Calculated properties

compound & system & functional & remark & result \\
\hline
(110) face of bare tungsten & ordered monolayer of the thiol C6H6S (R-SH → RS* + ½ H2, R = phenyl), packing density 4.04 molecules/nm², 2 per supercell & rev-vdW-DF2 & this kind of calculation missed its lab check; such changes were mostly too negative & ΔΦ -1.92 eV \\
(100) face of bare copper & ordered monolayer of the phosphonic acid C4H11O3P (R-PO(OH)2 → RPO3H* + ½ H2, R = butyl), packing density 4.51 molecules/nm², 2 per supercell & r²SCAN+rVV10 on rev-vdW-DF2 geometries & this kind of calculation missed its lab check; such changes were mostly too negative & ΔΦ -0.98 eV \\
clean alpha-Al$_{2}$O$_{3}$ (0001) & ordered monolayer of the thiol C11H22S (R-SH → RS* + H*, R = undec-10-enyl, H* on a surface anion), packing density 2.56 molecules/nm², 1 per supercell & optB88-vdW on rev-vdW-DF2 geometries & this kind of calculation missed its lab check; such changes were mostly too negative & coating-induced vacuum level shift without band bending 0.71 eV \\
(110) face of bare molybdenum & ordered monolayer of the phosphonic acid C4H11O3P (R-PO(OH)2 → RPO3* + H2, R = butyl), packing density 4.77 molecules/nm², 1 per supercell & optB88-vdW on rev-vdW-DF2 geometries & this kind of calculation missed its lab check; such changes were mostly too negative; noisy by about 0.05 eV & ΔΦ -1.27 eV \\
bare monoclinic HfO2(-111) & ordered monolayer of the thiol C11H24S (R-SH → RS* + H*, R = undecyl, H* on a surface anion), 4.58 molecules per nm², 2 per cell & BEEF-vdW on rev-vdW-DF2 geometries & this kind of calculation missed its lab check; such changes were mostly too negative; protons moved, so the layer isn't quite the equation's product & coating-induced vacuum level shift without band bending -0.75 eV \\